* Y6C2PTe3 (space group C2/m): r2SCAN shear modulus 57.5 GPa, Young's modulus 141 GPa, Poisson ratio 0.22, density 5.70 g/cm³, hydrostatic bulk modulus 85.3 GPa, universal anisotropy index 0.20
* InSbSe4 (space group P2/m): r²SCAN+rVV10 states at the Fermi level per eV per atom of its element (In 5s) 0.001, states at the Fermi level per eV per atom of its element (In 5p) 0.004, states at the Fermi level per eV per atom of its element (Sb 5s) 0.041, states at the Fermi level per eV per atom of its element (Sb 5p) 0.003, states at the Fermi level per eV per atom of its element (Se 4p) 0.14
* LaRhPdP2 (space group P4/nmm): r2SCAN electrons per atom (filled shells, La 5d) 2.2, band centre from the Fermi level (filled shells, La 5d) -3.05 eV, electrons per atom (filled shells, La 4f) 0.2, band centre from the Fermi level (filled shells, La 4f) -2.09 eV, electrons per atom (filled shells, Rh 4d) 8.2, band centre from the Fermi level (filled shells, Rh 4d) -3.49 eV
* MgNiCo3O8 (space group R-3m): HSE06 sizes of the largest moments within atomic spheres (Ni) 1.71 μB, sizes of the largest moments within atomic spheres (Co) 1.09 μB, sizes of the largest moments within atomic spheres (O) 0.14 μB
* ScRhSb (space group Pnma): r2SCAN mean interband ε2 from 800 to 2500 nm 21
* EuRh(PO4)2 (space group C2/m): r2SCAN states at the Fermi level 0.55 per eV per atom
* Hf8C5N3 (space group R-3m): r2SCAN interband ε2 (3 eV) 7.1, interband ε2 (5 eV) 7.2
* La2NiSnN (space group P2_1/m): r2SCAN bulk modulus 77 GPa
* Hg3VSe2F6 (space group C2/m): r²SCAN+U+rVV10 electrons per atom (filled shells, F 2p) 5.6, band centre from the valence band top (filled shells, F 2p) -4.09 eV
* CrSbSe2 (space group R-3m), 121Sb Mössbauer effect: r2SCAN isomer shift against InSb (Sb) -5.38 mm/s, quadrupole coupling (Sb) -10.08 mm/s, field gradient Vzz (Sb) 23.0 ×10²¹ V/m², field gradient's asymmetry (Sb) 0.00
* LaNi2Zn4 (space group P4_2/mnm): r2SCAN width of hyperbolic range 0.00 eV, mean interband ε2 from 800 to 2500 nm 37
* Mn3CrO8 (space group P6_3mc): HSE06 sizes of the largest moments within atomic spheres (Mn) 2.67 μB, sizes of the largest moments within atomic spheres (Cr) 1.76 μB